Q: What does PET-OMat-S (machine-learned potential) give for PuAl4 (Imma) (remark: not the ground state)?
A: The compression modulus is 74 GPa.

Task: estimate the HSE06 hybrid DFT result for the orthorhombic W2B3(100) surface (Imm2, No. 44) (12.1 Å thick film).
Answer: N(E) within ~0.2 eV of EF 0.197 states/eV per atom

In the lab, Li2CoSnS4 (Pc) shows a band gap of 2.42 eV (monoclinic).
Q: What does DFT (PBEsol) give for wurtz-kesterite Li2CoSnS4?
A: The calculated largest gap near EF is 0.324 eV and the calculated electronic gap between occupied and empty levels is 0.324 eV.

Q: What does r2SCAN meta-GGA give for the orthorhombic Sc3RhGaAl2Sn2(010) surface (Amm2, No. 38) (6.0 Å thick film)?
A: The γ_surf is 1.1 J/m^2.

In experiments on bulk RhAsS (phase not stated), the band gap is 1.2 eV.
Q: What does HSE06 hybrid DFT give for the cubic RhAsS(001) surface (P213, No. 198) (8.6 Å thick film)?
A: The calculated VBM–CBM gap is 0.7 eV.

Q: What does DFT (PBEsol) give for tetragonal Zr5NbPt2 (P-4m2, No. 115) (remark: doubtful)?
A: The ΔE_mix vs. Pm-3n Nb3Pt and Pm-3n Zr3Pt is -0.843 meV per atom.

Q: What does HSE12s give for the (010) surface of La3SnSb2 (Immm) (9.7 Å film)?
A: The N(E) within ~0.2 eV of EF is 0.502 states/eV per atom.

Task: estimate the r2SCAN meta-GGA result for the trigonal Na2CdSTe(11-20) surface (P3m1, No. 156) (11.4 Å thick film).
Answer: γ_surf 0.4 J/m^2

Q: What does r2SCAN meta-GGA give for a (001)-oriented slab of Mg5In2Sn2 (roughly 12 angstroms thick, using the ordered phase's crystallographic axes, outermost indium atoms replaced by gallium) (remark: doubtful)?
A: The N(E) within ~0.2 eV of EF is 0.336 states/eV per atom.

Task: estimate the DFT (PBEsol) result for indium at the manganese position (In_Mn) in rhombohedral La2CoMnO6 (1-in-4 replacement).
Answer: N(E) within ~0.4 eV of EF 0.344 states/eV per atom, spin polarization near the Fermi level -3.15 %, net magnetic moment of the simulation cell (spin only) 12.01 μB and largest atomic spin magnetic moment 2.799 μB

Task: estimate the r2SCAN meta-GGA result for the trigonal YAlSi2(10-11) surface (P-3m1, No. 164) (16.9 Å thick film).
Answer: N(E) within ~0.2 eV of EF 0.297 states/eV per atom

Task: estimate the DFT (PBEsol) result for the rhombohedral CoNi3(10-10) surface (R-3m, No. 166) (6.4 Å thick film).
Answer: electron work function 4.9 eV